Calculated properties

Formula & Space group & Case & experimental value & Method & Remark & Theoretical minimum direct band gap [eV] \\
\hline
Pb2 S3 Sn1 & - & (100)-oriented film, ~8 Å thick ({110} of the parent cubic lattice) & - & r2SCAN+rVV10 & - & 1.321 \\
Ge1 N2 Sr1 & I$\bar{4}$2d & - & - & DFT-LDA & - & 2.721 \\
Mg2 S1 Se2 Zn1 & Cmc2$_1$ & - & - & TM & - & 2.667 \\
K1 Rb1 Se5 & Cm & (010)-oriented surface, d$_{slab}$ = 16.8 Å & - & r2SCAN+D3(BJ) & - & 1.062 \\
SrTiO3 & R-3 & (10-11) surface, 4.4 Å film & bulk SrTiO3 (cubic perovskite, Pm-3m): smallest direct gap 3.75 eV (Γ-Γ) & DFT (PBEsol) & - & 3.673 \\
half-Heusler TaCoSn & F-43m & (110) surface, 8.3 Å film & - & HSE06 hybrid DFT & - & 0.379 \\
Br1 H1 S1 Sr1 & P6$_3$mc & (11$\bar{2}$0)-oriented surface, d$_{slab}$ = 9.3 Å & - & HSE12s & - & 4.756 \\
InGaS2 & P21/m & - & - & DFT (PBEsol) & - & 1.234 \\
Ac1 Na1 Pb2 S4 & I4/mmm & (100)-oriented surface, d$_{slab}$ = 11.8 Å & - & r2SCAN meta-GGA & - & 2.035 \\
β-lithium aluminium hydride & - & - & - & r2SCAN meta-GGA & - & 4.566 \\
Se3 Sn2 Sr1 & P$\bar{3}$m1 & (10$\bar{1}$0)-oriented surface, d$_{slab}$ = 3.7 Å & - & HSEsol & - & 1.027 \\
S1 Sb2 W1 & C2/m & (010)-oriented surface, d$_{slab}$ = 4.8 Å & - & r2SCAN+SOC & - & 0.572 \\
In1 Sb1 Te2 & R$\bar{3}$m & (10$\bar{1}$0)-oriented surface, d$_{slab}$ = 6.4 Å & - & SCAN+rVV10 & doubtful: the gap is so narrow that the bands may be crossed or inverted & 0.190 \\
Cu2 Sn1 Te3 & Imm2 & (100)-oriented surface, d$_{slab}$ = 4.3 Å & - & HSE06 hybrid DFT & - & 1.019 \\
ordered CdS$_{0.75}$Se$_{0.25}$ & C2/m & (010)-oriented surface, d$_{slab}$ = 3.9 Å & - & HSE06 hybrid DFT & - & 1.912 \\
Pt1 S1 Se1 & R$\bar{3}$m & - & - & HSE06+D3 & - & 1.498 \\